Computed values

Formula, System, Theory, Remark, Thermochemical threshold energy at 0 K [eV]
gas-phase dissociative ionization e⁻ + SnCl2(NEt2) → SnCl2⁺ + NEt2 + 2 e⁻, -, ωB97M-V//ωB97X-D3(BJ), not checked against measurements, 10.99
gas-phase electron-impact dissociative ionization e + IrBr2 → IrBr⁺ + Br + 2e, -, B2GP-PLYP-D3(BJ)//ωB97X-D3(BJ), not checked against measurements, 12.23
gas-phase dissociative electron attachment e⁻ + La(iPr-fmd) → La⁻ + iPr-fmd, "iPr-fmd: N,N'-diisopropylformamidinato", PBE0-D3(BJ)//ωB97X-D3(BJ), not checked against measurements; a ground state's spin is unsure; an atom's spin-orbit lowering may be too small, 3.85
gas-phase electron-impact dissociative ionization e + POF2 → POF⁺ + F + 2e, -, CCSD(T)//ωB97X-D3(BJ), not checked against measurements, 15.10
gas-phase dissociative electron attachment e⁻ + InCl2(OtBu) → InCl2 + OtBu⁻, -, r²SCAN-D4//ωB97X-D3(BJ), not checked against measurements, 1.12
gas-phase ion-pair formation e⁻ + GaMe2(OAc) → GaMe(OAc)⁺ + CH3⁻ + e⁻, -, B2GP-PLYP-D3(BJ)//ωB97X-D3(BJ), not checked against measurements, 9.65
the gas-phase dissociative ionization e⁻ + IrO2(OH)2 → IrO(OH)2⁺ + O + 2 e⁻, -, B2GP-PLYP-D3(BJ)//ωB97X-D3(BJ), not checked against measurements, 12.31
gas-phase dissociative ionization e⁻ + ZnEt → Zn⁺ + C2H5 + 2 e⁻, -, B2GP-PLYP-D3(BJ)//ωB97X-D3(BJ), not checked against measurements, 9.71